Calculated properties

gas-phase product complex of the ligand metathesis Ni(acac)2 + SiCl₄ → Ni(acac)Cl + SiCl₃OC(CH₃)(CHC(CH₃)(O)), triplet; acac: acetylacetonate by r²SCAN-D4//ωB97X-D3(BJ) (remark: not checked against measurements; a ground state's spin is unsure) -> enthalpy at 298 K with respect to the infinitely separated reactants -31.5 kJ mol⁻¹
ordered Hf₀.₅Zr₀.₅O₂ in Pc, No. 7, Nᵢ defect, spin state with total moment 1 μB for defect charge 0 and 0 μB for defect charge -1 by HSE06 (remark: one vibration describes it poorly; such values missed their lab check) -> S (q = 0, from the q = -1 geometry) 56, ħΩ (charge 0, 0/-1 configuration coordinate) 28 meV, S (q = -1, from the q = 0 geometry) 38, ħΩ (charge -1, 0/-1 configuration coordinate) 40 meV, emission FWHM at 0 K for electron capture in charge state 0 0.39 eV
Ca-substituted polar orthorhombic Hf₀.₇₅Zr₀.₂₅O₂ with Ca on 6.25% of cation sites and 3.12% of the O sites vacant to compensate it, σ = 0, Hf₂₃Zr₇Ca₂O₆₂ SQS (one configuration), homogeneous P reversal through Pbcm, O anions traversing the metal planes by PBEsol (remark: not checked against measurements) -> polarization switching barrier 147.3 meV per formula unit, energy offset of the reversed-polarization state from the starting state, without dopant migration -2.5 meV per formula unit, spontaneous polarisation along c, taken as half the switched charge 64.1 μC/cm2
cubic Y2O3 in Ia-3, Ca on Y's site next to Zr on Y's site, in its lowest form at each charge by DD-r²SCAN (remark: not checked against measurements) -> Ω_rel at q = 0 -5.3 Å^3, biaxial strain coefficient of the defect formation energy ((001) plane, tensile positive), lowest value over all orientations, charge state 0 46 meV/%, largest (most positive or least negative) strain derivative of the formation energy among defect orientations, (001) biaxial tension, q = 0 60 meV/%, lowest slope of formation energy vs. tensile strain among defect orientations, uniaxial stress along [110], charge 0 3 meV/%, highest slope of formation energy vs. tensile strain among defect orientations, uniaxial stress along [110], charge 0 38 meV/%
ligand redistribution ScBr₃(g) + SiCl₄(g) → ScBr₂Cl(g) + SiBrCl₃(g) by transition-state theory with Eckart tunneling on PBE0-D3(BJ)//ωB97X-D3(BJ) (remark: not checked against measurements) -> log₁₀ of the second-order rate constant (cm³ molecule⁻¹ s⁻¹) in the infinite-pressure limit at 100 °C -20.1, log₁₀ of the second-order rate constant (cm³ molecule⁻¹ s⁻¹) in the infinite-pressure limit at 200 °C -19.0, log₁₀ of the second-order rate constant (cm³ molecule⁻¹ s⁻¹) in the infinite-pressure limit at 300 °C -18.2, log₁₀ of the second-order rate constant (cm³ molecule⁻¹ s⁻¹) in the infinite-pressure limit at 400 °C -17.6
F-bearing amorphous SiO₂, rearranged, one impact of a neutral 25 eV Kr atom, θ = 0°, impact point 0.1 Å from the uppermost Si atom, impact parameter 0.89 Å to an F at +0.8 Å and 0.10 Å to an Si at −0.4 Å relative to the top, Ts = 0 K, depth positive below the highest host atom, negative above by r²SCAN molecular dynamics (remark: one trajectory, not a mean; a learned potential made the glass) -> projectile depth position (t = 1.3 fs) -4.10 Å, projectile depth position (t = 9.8 fs) -3.45 Å, projectile depth position (t = 18.5 fs) -2.80 Å, projectile depth position (t = 27.7 fs) -2.16 Å, projectile depth position (t = 39.6 fs) -1.50 Å, projectile depth position (t = 50.5 fs) -1.05 Å
monolayer of WSe2, one impact of a neutral 25 eV Ar atom, incident along the normal, on a line that passes 0.51 Å from Se at the top and 1.48 Å from W 1.7 Å below the top, slab at 0 K by r²SCAN molecular dynamics (remark: not checked against measurements; one trajectory, not a mean) -> final number of broken substrate bonds 0.00
wurtzite GaN, P_N-Cd_Ga pair, charge 0, spin 1/2, about Cs symmetry, nucleus: Ga with 4 N at 1.93 to 1.95 Å, 4.91 Å from the atom with the most spin, mean of 2 alike by HSE06 (remark: the isotropic part lacks core polarization) -> principal value of A(⁶⁹Ga) closest to zero 6.34 MHz, intermediate-magnitude principal value of the ⁶⁹Ga hyperfine tensor 6.58 MHz, ⁶⁹Ga principal hyperfine coupling constant (largest in magnitude) 13.0 MHz